DD-PBE0 on HSE06 geometries predicts that the Zr-W pair (ZrHf–WHf) in baddeleyite-type HfO<sub>2</sub> (charge 0, spin 1, about C1 symmetry, nucleus: Hf with 7 O at 2.05 to 2.24 Å, 3.42 Å from the atom with the most spin) (remark: hardly checked against measurements for such a metal; the isotropic part lacks core polarization) has an isotropic hyperfine coupling constant of ¹⁷⁷Hf of 5.33 MHz and a ¹⁷⁷Hf dipolar HFC A<sub>dip</sub> (A∥ = A<sub>iso</sub> + 2A_dip) of 0.20 MHz.